Cu [Fm-3m], atomic I adsorbate on the (100)-oriented surface, I adsorbed at the step and coordinated to 2 Cu at its edge and 1 Cu at its base, on unreconstructed stepped (9 -1 1) with 11.4 Å terraces and steps parallel to [011], one I every 7.6 Å along the step by PBEsol → height above the unrelaxed step edge 0.95 Å, offset from the unrelaxed step edge towards the lower terrace 1.95 Å, shortest I-Cu distance 2.59 Å